CCSD(T) with measured sublimation enthalpies and rev-vdW-DF2's formation energy of the solid gives the reaction Al(CH3CH(CH2)CH3)3(g) + Ru(chd)(CO)3(g) → RuAl(s) + chd(g) + 3 CH3C(CH2)CH3(g) + 3 CO(g) + 3/2 H2(g) (chd: 1,3-cyclohexadiene) an enthalpy of reaction at 298 K of 2.44 eV.

ωB97M-V with measured sublimation enthalpies and rev-vdW-DF2's formation energy of the solid predicts that the reaction 2 Ni(iPr-dad)2(g) + 3/2 SiHCl3(g) → Ni2Si(s) + 2 iPr-dad(g) + 1/2 SiCl4(g) + 2 CH3CHCH2(g) + 2 CH2CCH2(g) + 4 HCN(g) + 7/2 H2(g) + 5/2 HCl(g) (iPr-dad: 1,4-diisopropyl-1,4-diazabutadiene) (remark: this method missed its lab check) has an enthalpy of reaction at 298 K of 10.19 eV.

ωB97M(2) with measured sublimation enthalpies predicts that the reaction Ni(dmap)2(g) + 2 AlH(CH3)2(g) → Ni(s) + 2 Al(dmap)(CH3)2(g) + H2(g) (dmap: 1-dimethylamino-2-propoxide) (remark: the same calculation in ωB97M-V missed its lab check) has an enthalpy of reaction at 298 K of -4.35 eV.

ωB97M(2) with measured sublimation enthalpies gives the reaction MoF6(g) + 3/2 SiHCl3(g) + 3/2 H2(g) → Mo(s) + 3/2 SiF4(g) + 9/2 HCl(g) (remark: the same calculation in ωB97M-V missed its lab check) an enthalpy of reaction at 298 K of -4.64 eV.

ωB97M(2) with measured sublimation enthalpies gives the reaction Ir(C2H4)2(acac)(g) + 13/2 H2(g) → Ir(s) + 2 CO(g) + 7 CH4(g) (acac: acetylacetonate) (remark: the same calculation in ωB97M-V missed its lab check) an enthalpy of reaction at 298 K of -4.87 eV.

CCSD(T) with measured sublimation enthalpies gives the reaction Al(CH3CH(CH2)CH3)3(g) + 1/3 [CuI]3(g) → Cu(s) + Al(CH3CH(CH2)CH3)2I(g) + CH3C(CH2)CH3(g) + 1/2 H2(g) an enthalpy of reaction at 298 K of -0.02 eV.

ωB97M-V with measured sublimation enthalpies and rev-vdW-DF2's formation energy of the solid predicts that the reaction 31 NiCp(NO)(g) + 31 SiHCl3(g) + 105 H2(g) → Ni31Si12(s) + 31 CpH(g) + 19 SiCl2(g) + 55 HCl(g) + 31 NH3(g) + 31 H2O(g) (remark: this method missed its lab check) has an enthalpy of reaction at 298 K of -92.10 eV.

ωB97M-V with measured sublimation enthalpies and rev-vdW-DF2's formation energy of the solid gives the reaction Co(iPr-dad)2(g) + 4 SiH3Cl(g) → CoSi2(s) + 2 CH3CCH(g) + 2 SiCl2(g) + 3 C2H4(g) + 4 HCN(g) + 10 H2(g) (iPr-dad: 1,4-diisopropyl-1,4-diazabutadiene) (remark: this method missed its lab check) an enthalpy of reaction at 298 K of 12.47 eV.

CCSD(T) with measured sublimation enthalpies and rev-vdW-DF2's formation energy of the solid gives the reaction TiCpCl3(g) + 7/4 Si2H6(g) → TiSi2(s) + 3/2 SiCl2(g) + 5/2 C2H2(g) + 21/4 H2(g) an enthalpy of reaction at 298 K of 6.57 eV.

ωB97M-V with measured sublimation enthalpies and rev-vdW-DF2's formation energy of the solid predicts that the reaction MoF5(g) + 39/4 SiH2Cl2(g) → MoSi2(s) + 5/4 SiF4(g) + 13/2 SiHCl3(g) + 13/2 H2(g) (remark: this method missed its lab check) has an enthalpy of reaction at 298 K of -9.33 eV.

CCSD(T) with measured sublimation enthalpies predicts that the reaction W(CH3)6(g) + (CH3)2NNH2(g) → W(s) + CH3NCH2(g) + HCN(g) + 5 CH4(g) has an enthalpy of reaction at 298 K of -5.27 eV.

CCSD(T) with measured sublimation enthalpies predicts that the reaction Ru(dmpd)2(g) + 13 O3(g) → Ru(s) + 14 CO2(g) + 11 H2O(g) (dmpd: 2,4-dimethylpentadienyl) has an enthalpy of reaction at 298 K of -106.02 eV.

ωB97M(2) with measured sublimation enthalpies and rev-vdW-DF2's formation energy of the solid predicts that the conversion of 5 gaseous Ti(CH3CH(CH3)O)4 and 12 gaseous SiHCl3 into solid Ti5Si3, 9 gaseous SiCl4, 20 gaseous CH3C(CH3)O and 16 gaseous H2 (remark: the same calculation in ωB97M-V missed its lab check) has an enthalpy of reaction at 298 K of 25.87 eV.